{"compound": "monoclinic (NH4)2C4O4", "space_group": "No. 12", "method": "r2SCAN+rVV10", "magnetization M [Bohr magnetons per atom]": 0.00}
{"compound": "cubic Ca3Lu2Ge3O12", "space_group": "No. 230", "method": "DFT (r2SCAN)", "formation energy per atom [eV per atom]": -2.92}
{"compound": "Ti2Ta3W2N8", "space_group": "P-6m2", "system": "(0001) surface", "method": "DFT (r2SCAN)", "electron work function [eV]": 6.87}
{"compound": "Pd16In8Ga8H", "space_group": "Amm2", "system": "no spin", "method": "DFT (r2SCAN)", "formation energy per atom [eV per atom]": -0.58}
{"compound": "rhombohedral MnCo2Al4(0001) slab", "space_group": "No. 166", "method": "DFT (r2SCAN)", "remark": "on (0001), next to Al", "ΔE‡_diss from H2(g) (r²SCAN) [eV]": 0.26, "ETS for H2 dissociation in r2SCAN [eV]": 0.26}
{"compound": "monoclinic AgPb2Nb3O10", "space_group": "No. 8", "method": "HSEsol", "formation energy per atom [eV per atom]": -2.18}
{"compound": "Li3V(SO4)3", "space_group": "P-1", "method": "DFT (r2SCAN)", "remark": "with most of the surface rearranged", "area-averaged γ of the equilibrium crystal shape (ECS) [J m⁻²]": 0.37, "dominant facet family's share of the equilibrium crystal shape (ECS) area [%]": 35, "flatness of the equilibrium crystal habit": 1.31}
{"compound": "orthorhombic La2UO6", "space_group": "No. 19", "method": "DFT (r2SCAN)", "magnetization M [Bohr magnetons per atom]": 0.00}